{"formula": "gas-phase silylation Rh(MeCp)(chd) + SiH4 → Rh(SiH3)(chd) + MeCpH", "case": "MeCpH: 1-methylcyclopentadiene, chd: 1,3-cyclohexadiene", "xc": "transition-state theory with Eckart tunneling on r²SCAN-D4//ωB97X-D3(BJ)", "remark": "not checked against measurements; part of the path wasn't followed, so the barrier may be higher; a far lower saddle may exist; another path may be far faster", "base-10 logarithm of the limiting high-pressure rate constant k_∞ in cm³ molecule⁻¹ s⁻¹ at 100 °C": -33.5, "base-10 logarithm of the limiting high-pressure rate constant k_∞ in cm³ molecule⁻¹ s⁻¹ at 200 °C": -27.7, "base-10 logarithm of the limiting high-pressure rate constant k_∞ in cm³ molecule⁻¹ s⁻¹ at 300 °C": -23.9, "base-10 logarithm of the limiting high-pressure rate constant k_∞ in cm³ molecule⁻¹ s⁻¹ at 400 °C": -21.4}
{"formula": "gas-phase ligand exchange between Co(CH2CHCH2)(CO)3 and SiH(CH3)3 to form CoH(CO)3 and Si(CH2CHCH2)(CH3)3", "xc": "transition-state theory with Eckart tunneling on PW6B95-D3(BJ)//ωB97X-D3(BJ)", "remark": "not checked against measurements", "base-10 logarithm of the limiting high-pressure rate constant k_∞ in cm³ molecule⁻¹ s⁻¹ at 100 °C": -34.7, "base-10 logarithm of the limiting high-pressure rate constant k_∞ in cm³ molecule⁻¹ s⁻¹ at 200 °C": -30.6, "base-10 logarithm of the limiting high-pressure rate constant k_∞ in cm³ molecule⁻¹ s⁻¹ at 300 °C": -28.0, "base-10 logarithm of the limiting high-pressure rate constant k_∞ in cm³ molecule⁻¹ s⁻¹ at 400 °C": -26.1}
{"formula": "the gas-phase protolysis SiH2ClOCH3 + CH3OH → SiH2(OCH3)2 + HCl", "xc": "transition-state theory with Eckart tunneling on PBE0-D3(BJ)//ωB97X-D3(BJ)", "remark": "the same calculation in ωB97M-V missed its lab check on rates; part of the path wasn't followed, so the barrier may be higher", "base-10 logarithm of the limiting high-pressure rate constant k_∞ in cm³ molecule⁻¹ s⁻¹ at 100 °C": -21.4, "base-10 logarithm of the limiting high-pressure rate constant k_∞ in cm³ molecule⁻¹ s⁻¹ at 200 °C": -20.0, "base-10 logarithm of the limiting high-pressure rate constant k_∞ in cm³ molecule⁻¹ s⁻¹ at 300 °C": -19.1, "base-10 logarithm of the limiting high-pressure rate constant k_∞ in cm³ molecule⁻¹ s⁻¹ at 400 °C": -18.4}
{"formula": "gas-phase reaction SiF(OCH3)3 + HF → SiF2(OCH3)2 + CH3OH", "xc": "transition-state theory with Eckart tunneling on PBE0-D3(BJ)//ωB97X-D3(BJ)", "remark": "the same calculation in ωB97M-V missed its lab check on rates", "base-10 logarithm of the limiting high-pressure rate constant k_∞ in cm³ molecule⁻¹ s⁻¹ at 100 °C": -20.9, "base-10 logarithm of the limiting high-pressure rate constant k_∞ in cm³ molecule⁻¹ s⁻¹ at 200 °C": -19.3, "base-10 logarithm of the limiting high-pressure rate constant k_∞ in cm³ molecule⁻¹ s⁻¹ at 300 °C": -18.3, "base-10 logarithm of the limiting high-pressure rate constant k_∞ in cm³ molecule⁻¹ s⁻¹ at 400 °C": -17.5}
{"formula": "protolytic ligand substitution of ZrCl4(g) with CH3CH(CH3)OH(g) that produces Zr(CH3CH(CH3)O)Cl3(g) and releases HCl(g)", "xc": "transition-state theory with Eckart tunneling on r²SCAN-D4//ωB97X-D3(BJ)", "remark": "the same calculation in ωB97M-V missed its lab check on rates", "base-10 logarithm of the limiting high-pressure rate constant k_∞ in cm³ molecule⁻¹ s⁻¹ at 100 °C": -13.0, "base-10 logarithm of the limiting high-pressure rate constant k_∞ in cm³ molecule⁻¹ s⁻¹ at 200 °C": -13.3, "base-10 logarithm of the limiting high-pressure rate constant k_∞ in cm³ molecule⁻¹ s⁻¹ at 300 °C": -13.6, "base-10 logarithm of the limiting high-pressure rate constant k_∞ in cm³ molecule⁻¹ s⁻¹ at 400 °C": -13.7}
{"formula": "gas-phase reaction SiH2I2 + CH3CH2OH → SiHI2OCH2CH3 + H2", "xc": "transition-state theory with Eckart tunneling on PBE0-D3(BJ)//ωB97X-D3(BJ)", "remark": "the same calculation in ωB97M-V missed its lab check on rates", "base-10 logarithm of the limiting high-pressure rate constant k_∞ in cm³ molecule⁻¹ s⁻¹ at 100 °C": -28.7, "base-10 logarithm of the limiting high-pressure rate constant k_∞ in cm³ molecule⁻¹ s⁻¹ at 200 °C": -26.0, "base-10 logarithm of the limiting high-pressure rate constant k_∞ in cm³ molecule⁻¹ s⁻¹ at 300 °C": -24.1, "base-10 logarithm of the limiting high-pressure rate constant k_∞ in cm³ molecule⁻¹ s⁻¹ at 400 °C": -22.7}
{"formula": "the gas-phase abstraction Cu(P(CH3)3)(acac) + OH → Cu(P(CH2)(CH3)2)(acac) + H2O", "case": "acac: acetylacetonate", "xc": "transition-state theory with Eckart tunneling on PBE0-D3(BJ)//ωB97X-D3(BJ)", "remark": "not checked against measurements; in ωB97M-V at 300 °C it's limited by collisions, so only an upper bound; overstated, as the saddle lies below the reactants; the pair may be trapped as a complex", "base-10 logarithm of the limiting high-pressure rate constant k_∞ in cm³ molecule⁻¹ s⁻¹ at 100 °C": -9.3, "base-10 logarithm of the limiting high-pressure rate constant k_∞ in cm³ molecule⁻¹ s⁻¹ at 200 °C": -9.2, "base-10 logarithm of the limiting high-pressure rate constant k_∞ in cm³ molecule⁻¹ s⁻¹ at 300 °C": -9.2, "base-10 logarithm of the limiting high-pressure rate constant k_∞ in cm³ molecule⁻¹ s⁻¹ at 400 °C": -9.1}
{"formula": "the gas-phase protolysis Ti(OH)I3 + H2O → Ti(OH)2I2 + HI", "xc": "transition-state theory with Eckart tunneling on r²SCAN-D4//ωB97X-D3(BJ)", "remark": "the same calculation in ωB97M-V missed its lab check on rates; a structure keeps a stray imaginary mode", "base-10 logarithm of the limiting high-pressure rate constant k_∞ in cm³ molecule⁻¹ s⁻¹ at 100 °C": -16.2, "base-10 logarithm of the limiting high-pressure rate constant k_∞ in cm³ molecule⁻¹ s⁻¹ at 200 °C": -15.6, "base-10 logarithm of the limiting high-pressure rate constant k_∞ in cm³ molecule⁻¹ s⁻¹ at 300 °C": -15.2, "base-10 logarithm of the limiting high-pressure rate constant k_∞ in cm³ molecule⁻¹ s⁻¹ at 400 °C": -14.8}